Compound, Space group, Case, Method, Result
cubic KMnCl3, -, -, PBEsol, volume 23.8 Å³/atom
K2ZrPoO6, P4/mmm, P4/mmm order with 33% unlike pairs, LDA, density of states within about 0.4 eV of the Fermi level 0.480 states/eV per atom